Simulation summary

According to PBEsol ΔSCF on r2SCAN+rVV10 geometries, a surface Si atom (bonded to H and 2 N, and to O of the adsorbate; 0.1 Å below the adsorbate-free surface's top heavy atom) beside reacted O3 (split into OH (with H from the slab, on Si), O (on Si) and O (on N)) on β-Si3N4(0001) with 6.0 Si-H and 6.0 NH per nm² (adsorbed at an areal density of 0.67/nm²) (remark: its lab check passed, but had no case like this; other products may be lower) has a Si 2p3/2 binding energy (referenced to the vacuum level of the adsorbate-free surface, calibrated to one measured line) of 104.58 eV and a silicon 2p3/2 core-electron binding energy shift (ΔCEBE) from the same level in the substrate of -0.93 eV.
According to PBEsol ΔSCF on r2SCAN+rVV10 geometries, a Si atom (in SiH; bonded to H, and to 4 Cu of the surface) of the adsorbed product of the step SiH2* → SiH* + H* (earlier: SiH4 dissociates at its bond to H, then the fragment gives H to the face) on clean (111) surface of copper (adsorbed at an areal density of 1.14/nm²) (remark: its lab check passed, but had no case like this; the product may have lower forms) has a binding energy of the Si 2p3/2 photoemission line (zero at the Fermi level, calibrated using one measured line) of 99.11 eV.
According to HSE06 ΔSCF on r2SCAN+rVV10 geometries, a surface Si atom (bonded to Cl and Si, and to 2 O of the adsorbate; 1.6 Å below the adsorbate-free surface's top heavy atom) beside reacted RuO4 (split into O2Ru (on Ge and Si), O (on Ge and Si) and O (on Si)) on dimerized (100) surface of Si0.5Ge0.5 with (2×1) periodicity and one chlorine atom adsorbed on each dimer atom (adsorbed at an areal density of 0.82/nm²) (remark: its lab check passed, but had no case like this; one random arrangement of the alloy; other products may be lower) has a Si 2p3/2 binding energy (referenced to the vacuum level of the adsorbate-free surface, calibrated to one measured line) of 107.31 eV and a silicon 2p3/2 core-electron binding energy shift (ΔCEBE) from the same level in the substrate of 1.88 eV.
At the RPBE ΔSCF on r2SCAN+rVV10 geometries level, a surface Si atom (bonded to 4 Ni and Si, and to N of the adsorbate; 0.2 Å above the adsorbate-free surface's top heavy atom; one of 2 alike) beside intact adsorbed Zr(NEtMe)4 on bare (010) surface of NiSi (space group Pnma, b < a and b < c) (adsorbed at an areal density of 0.44/nm²) (remark: its lab check passed, but had no case like this; the thin slab distorts; the surface is metastable, as it has a lower form; partly dissociated, with a bond stretched by over 18%) shows a binding energy of the Si 2p3/2 photoemission line (zero at the Fermi level, calibrated using one measured line) of 99.77 eV and a silicon 2p3/2 core-electron binding energy shift (ΔCEBE) from the same level in the substrate of 0.10 eV.